We ran GGA-PBEsol on an Ag-for-Ti substitution (Ag$_{\mathrm{Ti}}$) in n = 2 Ruddlesden–Popper Sr$_3$Ti$_2$O$_7$ (25% Ag) (remark: doubtful) and found that its total spin magnetic moment of the cell is 0.188 Bohr magnetons and its highest spin magnetic moment among all atomic sites is 0.064 Bohr magnetons.
We ran v2-sregTM on an As-for-Al substitution (As$_{\mathrm{Al}}$) (11-fold site) in delta-Al$_3$Ni$_2$ (1 in 18) and found that its N(E) within ~0.4 eV of E$_F$ is 0.273 states/eV per atom.
We ran PBEsol+DMFT on Zr$_3$Pd$_4$P$_2$As$_2$ [I$\bar{4}$2m, No. 121] and found that its largest long-lived d-shell local moment in the paramagnetic state is 0.014 Bohr magnetons and its largest unscreened (instantaneous) d-shell local moment is 0.834 Bohr magnetons.
When the (10$\bar{1}$1) facet of dibarium nitride [R$\bar{3}$m, No. 166] (16.8 Å film) is calculated with SOGGA, the work function φ is 2.02 eV.